Simulation summary

Co2(SeO3)F2(010) in Pnma, no. 62, terminated by F over Co, from the bulk band edges / r²SCAN+U / electron affinity (EA) 3.08 eV
luzonite-type InGa3P4(100), terminated by a half layer of Ga over 2 P, from the bulk band edges / r2SCAN / electron affinity (EA) 3.52 eV
AgInTeS(110) in I212121, no. 24, terminated by S over AgIn, from the bulk band edges / HSE06 / electron affinity (EA) 4.74 eV
ZnBeSe2(010) in Pmc21, no. 26, terminated by Se over Be, from the bulk band edges / r2SCAN / electron affinity (EA) 3.04 eV
AgPtTeO6 in C2/c, (112) surface, ending in 2 O over 2 O and PtTe, from the bulk band edges / r2SCAN / electron affinity (EA) 6.53 eV
AgTeO2(NO3) in Pbcn, no. 60, (120) surface, terminated by a half layer of Ag2O4 over O, O, Te, O, N, N, O, Te, O, O, Ag2O4 and O, from the bulk band edges / r2SCAN / electron affinity (EA) 3.67 eV
Ba3GeO5(101) in P4/ncc, no. 130, terminated by a half layer of O over O, O, Ba2O, O, Ba2Ge2, O, Ba2O, O, O, 2 O and O, from the bulk band edges / HSE06 / electron affinity (EA) 0.42 eV
AlWO4(100) in Cmmm, no. 65, terminated by O over AlWO2, from the bulk band edges / r²SCAN+U / electron affinity (EA) 5.74 eV
cooperite (platinum(II) sulfide), (101) surface, terminated by S over 2 Pt, from the bulk band edges / r2SCAN / electron affinity (EA) 5.02 eV
ZnNiP4O12(100) in C2/c, no. 15, terminated by O over O and O, from the bulk band edges / HSE06 / electron affinity (EA) 3.73 eV
La2MgO4(103) in I4/mmm, no. 139, terminated by a half layer of O over O and La, from the bulk band edges / r2SCAN / electron affinity (EA) 2.82 eV
C3H12Li2N6O7S(100) in C2/c, no. 15, terminated by H over HON, from the bulk band edges / HSE06 / electron affinity (EA) -0.21 eV